When Y6Ge5Te (space group Cmcm) is calculated with r²SCAN, the net magnetization is 0.00 μ_B/atom.
We ran r²SCAN on Ac2Sr29O32 (space group C2/m) and found that its net magnetization is 0.00 μ_B/atom.
We ran r²SCAN on Au11Ag4Ni (space group I4/mmm) and found that its net magnetization is 0.00 μ_B/atom.
We ran r²SCAN on PrLiO2 (space group P2_1/c) (remark: 4f moments left out) and found that its net magnetization is 0.00 μ_B/atom.
We ran r²SCAN on Ni4SrB (space group Imma) (remark: the magnetic order is undecided) and found that its net magnetization is 0.07 μ_B/atom.
When Ta7B2C6 (space group Immm) is calculated with r²SCAN, the net magnetization is 0.00 μ_B/atom.
We ran r²SCAN on VMgSi2O6 (space group C2/c) and found that its net magnetization is 0.00 μ_B/atom.
When In2Y4Se7 (space group P2_1/m) is calculated with r²SCAN, the net magnetization is 0.00 μ_B/atom.
We ran r2SCAN+U on PdGe7V16O48 (space group P-1) and found that its net magnetization is 0.00 μ_B/atom.
We ran r2SCAN+rVV10 on Bi2In7Se12 (space group R-3m) and found that its net magnetization is 0.00 μ_B/atom.
We ran HSE06+D3 on As2OS2 (space group P2_1/c) and found that its net magnetization is 0.00 μ_B/atom.
When Nb3LiO8 (space group P-42_1m) is calculated with r²SCAN, the net magnetization is 0.00 μ_B/atom.
When Cu3In (space group Pm-3m) is calculated with r²SCAN, the net magnetization is 0.00 μ_B/atom.
We ran r²SCAN on Ge2SeS2 (space group P2_1/c) and found that its net magnetization is 0.00 μ_B/atom.
We ran r²SCAN on Y2LiAsO6 (space group P2_1/c) and found that its net magnetization is 0.00 μ_B/atom.
We ran r2SCAN+rVV10 on ZnYAsO (space group P4/nmm) and found that its net magnetization is 0.00 μ_B/atom.
We ran r2SCAN+U on Cu3SrO4 (space group Cmmm) and found that its net magnetization is 0.00 μ_B/atom.
We ran r²SCAN on InPtIrBa5 (space group Ima2) and found that its net magnetization is 0.00 μ_B/atom.
When Cu6GdLa17O36 (space group C2/m) is calculated with r2SCAN+U (remark: the magnetic order is undecided), the net magnetization is 0.12 μ_B/atom.
We ran r²SCAN on GaMoGe (space group P3_212) and found that its net magnetization is 0.00 μ_B/atom.
When Mg14AgGdSe16 (space group Fmm2) is calculated with r²SCAN (remark: the magnetic order is undecided), the net magnetization is 0.03 μ_B/atom.
When La3GdW6O24 (space group P1) is calculated with r²SCAN (remark: the magnetic order is undecided), the net magnetization is 0.21 μ_B/atom.
We ran HSEsol on Th2N2Po (space group I4/mmm) and found that its net magnetization is 0.00 μ_B/atom.
We ran r2SCAN+rVV10 on GeSeO6Te (space group P2_13) and found that its net magnetization is 0.00 μ_B/atom.